Simulation summary

Within r²SCAN, GaCu (P3m1, No. 156) (remark: doubtful: it includes the strain energy of another functional's geometry) is found to have an energy of formation of 0.07 eV per atom.